Simulation summary

Within r2SCAN meta-GGA, Ho3PbN (Pm-3m) is found to have a ρ of 10.95 g cm⁻³, a ΔE vs. competing phases of 62 meV per atom and a DOS(E_F) of 0.54 per eV per atom.
Hf3ZrC2 (R-3m) was studied in r2SCAN meta-GGA, where its ρ equals 10.87 g cm⁻³, its ΔE vs. competing phases equals 44 meV per atom, its E_coh per atom equals 7.40 eV/atom and its DOS(E_F) equals 0.57 per eV per atom.
Within r2SCAN meta-GGA, ScRuZn2 (Fm-3m) is found to have a ρ of 7.61 g cm⁻³, a ΔE vs. competing phases of 165 meV per atom, an E_coh per atom of 3.59 eV/atom and a DOS(E_F) of 1.04 per eV per atom.
Within r2SCAN meta-GGA, PrMg2Ni8Pd (R-3m) is found to have a ρ of 7.64 g cm⁻³, a ΔE vs. competing phases of 48 meV per atom and a DOS(E_F) of 0.64 per eV per atom.
Within r2SCAN meta-GGA, Ti3Pd2 (P4/mmm) is found to have a ρ of 7.49 g cm⁻³, a ΔE vs. competing phases of 57 meV per atom, an E_coh per atom of 4.89 eV/atom and a DOS(E_F) of 0.90 per eV per atom.
Within HSE06 hybrid DFT, Sr7Mn4SnSb4O24 (P1) is found to have a ρ of 6.06 g cm⁻³ and a ΔE vs. competing phases of 58 meV per atom.
Y6Ir5 (Immm) was studied in r2SCAN meta-GGA, where its ρ equals 10.48 g cm⁻³, its ΔE vs. competing phases equals 11 meV per atom, its E_coh per atom equals 6.34 eV/atom and its DOS(E_F) equals 0.42 per eV per atom.
Sr3Ga2P4 (C2/c) was studied in r2SCAN meta-GGA, where its ρ equals 3.89 g cm⁻³, its ΔE vs. competing phases equals -14 meV per atom and its E_coh per atom equals 3.79 eV/atom. Experiment gives it a density of 3.931 g/cm³ (monoclinic, single crystal, 200 K, X-ray density).
ErRhGa (Pnma) was studied in r2SCAN meta-GGA, where its ρ equals 10.26 g cm⁻³, its ΔE vs. competing phases equals -49 meV per atom and its DOS(E_F) equals 0.53 per eV per atom.
Mg16Cr7WN24 (Pm) was studied in r2SCAN meta-GGA, where its ρ equals 3.71 g cm⁻³, its ΔE vs. competing phases equals 42 meV per atom and its E_coh per atom equals 4.51 eV/atom.
YVW2O8 (P2/c) was studied in r2SCAN+U, where its ρ equals 7.40 g cm⁻³ and its ΔE vs. competing phases equals 64 meV per atom.
Within r2SCAN0, Y16PdAl15O48 (P-1) is found to have a ρ of 5.53 g cm⁻³ and a ΔE vs. competing phases of 17 meV per atom.
Within r2SCAN meta-GGA, K2ThO3 (C2/c) is found to have a ρ of 5.33 g cm⁻³, a ΔE vs. competing phases of -85 meV per atom and an E_coh per atom of 5.51 eV/atom. In the lab, K2ThO3 (C2/c) shows a density of 5.4 g/cm³ (monoclinic, Li2TiO3 type, experimental density).
Within r2SCAN+rVV10, Pb3CoSn12Te16 (R3m) is found to have a ρ of 6.82 g cm⁻³, a ΔE vs. competing phases of 39 meV per atom, an E_coh per atom of 3.27 eV/atom and a DOS(E_F) of 0.07 per eV per atom.
Within r2SCAN meta-GGA, Ce2SeS (P4/mmm) is found to have a ρ of 6.25 g cm⁻³, a ΔE vs. competing phases of 22 meV per atom, an E_coh per atom of 5.59 eV/atom and a DOS(E_F) of 0.91 per eV per atom.
Ba8Mn8O21 (Pm) was studied in r2SCAN+U, where its ρ equals 5.91 g cm⁻³ and its ΔE vs. competing phases equals -1 meV per atom.
Sc5As4S (Immm) was studied in r2SCAN meta-GGA, where its ρ equals 4.63 g cm⁻³, its ΔE vs. competing phases equals 3 meV per atom, its E_coh per atom equals 5.18 eV/atom and its DOS(E_F) equals 0.20 per eV per atom.
Ag4SnSe5 (P1) was studied in r2SCAN meta-GGA, where its ρ equals 5.79 g cm⁻³, its ΔE vs. competing phases equals 49 meV per atom and its E_coh per atom equals 2.91 eV/atom.
Within r2SCAN+rVV10, Rh4Ge5 (P-4c2) is found to have a ρ of 9.02 g cm⁻³, a ΔE vs. competing phases of 8 meV per atom, an E_coh per atom of 5.34 eV/atom and a DOS(E_F) of 0.06 per eV per atom.
DyIrAl (Pnma) was studied in r2SCAN meta-GGA, where its ρ equals 11.16 g cm⁻³, its ΔE vs. competing phases equals -27 meV per atom and its DOS(E_F) equals 0.53 per eV per atom.
Mg31Ru32SbP32 (Cm) was studied in DFT (PBEsol), where its ρ equals 6.08 g cm⁻³, its ΔE vs. competing phases equals 17 meV per atom and its DOS(E_F) equals 0.42 per eV per atom.
Within r2SCAN meta-GGA, Y5Tl2Te2 (Cmce) is found to have a ρ of 7.14 g cm⁻³, a ΔE vs. competing phases of 3 meV per atom, an E_coh per atom of 4.23 eV/atom and a DOS(E_F) of 0.41 per eV per atom.
Within r2SCAN+rVV10, LaAl2Ge2 (P-3m1) is found to have a ρ of 5.04 g cm⁻³, a ΔE vs. competing phases of -30 meV per atom, an E_coh per atom of 4.52 eV/atom and a DOS(E_F) of 0.35 per eV per atom.
Within r2SCAN meta-GGA, YPtIn5 (P4/mmm) is found to have a ρ of 8.72 g cm⁻³, a ΔE vs. competing phases of 25 meV per atom, an E_coh per atom of 3.66 eV/atom and a DOS(E_F) of 0.38 per eV per atom.